Computed values

Calculations on Tl2Ag2TiSe4 in C222 with r²SCAN+rVV10 yield a splitting of the top two valence bands of 0.27 eV. With r²SCAN+rVV10, we obtain for C11H15N3O2 in C2/c a splitting of the top two valence bands of 0.20 eV. Calculations on C12H26Cl2N2O4Pd in P-1, triclinic with r²SCAN+rVV10 yield a splitting of the top two valence bands of 0.09 eV. With r²SCAN+rVV10, we obtain for Na3Dy3SnSe8 in R-3m, rhombohedral a splitting of the top two valence bands of 0.00 eV.